Calculated properties

Compound; Theory; Shortest bond from adsorbate Ru to surface Al [Å]; Shortest bond from adsorbate F to surface Al [Å]; Ru-C bond length within the adsorbate [Å]; C-C bond length within the adsorbate [Å]; Longest Ru-F bond length within the adsorbate [Å]
Ru(C₂H₄)F₄ on the Al-terminated (100) surface of RuAl; rev-vdW-DF2; 2.83; 1.77; 2.19; 1.39; 2.13